r2SCAN meta-GGA gives BaAuSn3 in I4mm an interband ε2 (0.5 eV) of 41, an interband ε2 (0.75 eV) of 35, an interband ε2 (1 eV) of 32, an interband ε2 (1.25 eV) of 27, an interband ε2 (1.5 eV) of 28 and an interband ε2 (2 eV) of 23.

r2SCAN meta-GGA predicts that Pt3CuZn4 in I4/mmm has a plasma frequency of 7.03 eV, a rms Fermi velocity of 10.9 ×10⁵ m/s, a resistivity times mean free path of 11.1 ×10⁻¹⁶ Ω m², a lowest plasma frequency of 6.52 eV, a highest plasma frequency of 7.96 eV and a resistivity times mean free path along best axis of 8.84 ×10⁻¹⁶ Ω m².

r2SCAN meta-GGA gives Al2Ba3Mg7 in R-3m an interband ε2 (0.5 eV) of 95, an interband ε2 (0.75 eV) of 64, an interband ε2 (1 eV) of 37, an interband ε2 (1.25 eV) of 25, an interband ε2 (1.5 eV) of 21 and an interband ε2 (2 eV) of 16.

r2SCAN meta-GGA predicts that FeRu3Sc2 in R-3m has a field gradient Vzz (Sc) of -0.21 ×10²¹ V/m², a field gradient's asymmetry (Sc) of 0.00, a quadrupole coupling size (Sc) of 1.14 MHz, a highest NQR line (Sc) of 0.244 MHz, a field gradient Vzz (Fe) of -3.33 ×10²¹ V/m² and a field gradient's asymmetry (Fe) of 0.00.

r2SCAN meta-GGA gives FeGeRuTa in F-43m a permittivity at 633 nm (ε1) of 17 and a permittivity at 633 nm (ε2) of 19.

r2SCAN meta-GGA gives GdPtF7 in P21/c a field gradient Vzz (Gd) of -10.5 ×10²¹ V/m², a field gradient's asymmetry (Gd) of 0.23, a quadrupole coupling size (Gd) of 324 MHz and a highest NQR line (Gd) of 163 MHz.

r2SCAN shifted to the HSE06 gap gives Rb2Al2Sb2O7 in P-3m1 a refractive index at long wavelengths of 1.76, an electronic permittivity of 3.08, a refractive index at 589 nm of 1.80, a birefringence at long wavelengths of 0.059, a birefringence at 589 nm of 0.072 and a Abbe number of 27.

HSE06 hybrid DFT gives B4LaO12Tl3 in R32 a computed band gap of 3.14 eV.

r2SCAN meta-GGA gives Ga2Ge5Y4 in P2/m a bulk modulus of 83 GPa.

r2SCAN meta-GGA gives Gd2Co7-type Co7La2 a magnetisation of 0.81 T and a spin polarisation at Fermi level of -69 %. Experiment gives Co7La2 (P63/mmc) a saturation moment per atom of 0.733 μB.

r2SCAN meta-GGA predicts that B4Mo3TiV2 in Amm2 has an elastic constant (C11) of 530 GPa, an elastic constant (C12) of 165 GPa, an elastic constant (C13) of 157 GPa, an elastic constant (C22) of 536 GPa, an elastic constant (C23) of 161 GPa and an elastic constant (C33) of 533 GPa.

r2SCAN+U+rVV10 shifted to the HSE06 gap gives CaCo2Mn4O12 in C2 a refractive index at 589 nm (perpendicular to the ab plane) of 2.14, a refractive index at 589 nm (along b) of 2.55 and a refractive index at 589 nm (along a) of 2.57.

r2SCAN meta-GGA predicts that B2LuRu3 in P6/mmm has a nearest neighbours (Ru–B) of 2.17 Å and a nearest neighbours (Lu–Lu) of 3.01 Å.

r2SCAN meta-GGA gives Ba2O6RuTl in C2/m an electrons per atom (filled shells, Tl 6s) of 0.7, a band centre from the valence band top (filled shells, Tl 6s) of -6.61 eV, an electrons per atom (filled shells, Tl 6p) of 0.7, a band centre from the valence band top (filled shells, Tl 6p) of -4.10 eV, an electrons per atom (filled shells, Ba 5p) of 5.9 and a band centre from the valence band top (filled shells, Ba 5p) of -10.97 eV.

r2SCAN meta-GGA predicts that Au2PbYb2 in P4/mbm has a nearest neighbours (Au–Au) of 2.82 Å, a nearest neighbours (Yb–Au) of 2.97 Å and a nearest neighbours (Au–Pb) of 3.19 Å.

r2SCAN+U gives Cl6InPuTl in Pc a magnetic moment of 0.44 μB per atom.

r2SCAN+rVV10 gives Ba2Cd2Sb3 in C2/m a gap slope with pressure of 22.6 meV/GPa, a computed gap slope with log volume of -0.88 eV, a computed least direct gap slope with log volume of -0.62 eV and a hydrostatic bulk modulus of 38.8 GPa.

r2SCAN meta-GGA predicts that Ba2AuIn3Al4 in P-4m2 has a field gradient Vzz (Ba) of -2.69 ×10²¹ V/m², a field gradient's asymmetry (Ba) of 0.63, a quadrupole coupling size (Ba) of 15.3 MHz and a highest NQR line (Ba) of 8.17 MHz.

r2SCAN meta-GGA predicts that ytterbium ruthenate in Fd-3m has an electrons per atom (filled shells, O 2p) of 4.9 and a band centre from the Fermi level (filled shells, O 2p) of -4.24 eV.

r2SCAN+rVV10 predicts that PdS2O5 in Cmcm has a distance to the next valence band of 0.74 eV.

r2SCAN meta-GGA predicts that Zr3Co2Zn3 in P-62m has a states at the Fermi level of 0.69 per eV per atom.

r2SCAN shifted to the HSE06 gap predicts that AsCuSe2 in Pna2_1 has a refractive index at 589 nm (along a) of 3.98, a refractive index at 589 nm (along b) of 3.33 and a refractive index at 589 nm (along c) of 3.83.

r2SCAN+rVV10 gives Ba2SnBiP in P21/m a mean Bader basin volume (Ba) of 31.3 Å³, a mean Bader basin volume (Sn) of 33.5 Å³, a mean Bader basin volume (Bi) of 56.4 Å³ and a mean Bader basin volume (P) of 38.1 Å³.

r2SCAN meta-GGA predicts that AgAl2Sr in R3m has a resistivity times mean free path along worst axis of 19.8 ×10⁻¹⁶ Ω m².